DFT results

Q: What does DFT (PBE) give for Rb2HfI5Cl (I4mm) (remark: doubtful: the cell and its end members may not have kept one structure)?
A: The energy of mixing from Rb2HfCl6 and Rb2HfI6 in the Fm-3m structure is 4.454 meV/atom.

Task: estimate the DFT (PBE) result for HfRb2I2Cl4 (I4/mmm) (remark: doubtful: the cell and its end members may not have kept one structure).
Answer: energy of mixing from Rb2HfCl6 and Rb2HfI6 in the Fm-3m structure 8.260 meV/atom